When Zr4Cr (R-3m) is calculated with DFT-r2SCAN, the density of electronic states g(E) within roughly 0.2 eV on either side of the Fermi level is 0.879 states/eV per atom. When the Ti-Mo-Ir compound Ti3MoIr2 (Cmmm, No. 65) (+1% (001) biaxial strain, out-of-plane dimension fixed) is calculated with OFR2, the density of electronic states g(E) within roughly 0.2 eV on either side of the Fermi level is 0.409 states/eV per atom, the strain energy is 4.140 meV/atom and the mean in-plane stress (negative in compression) is 5.070 GPa.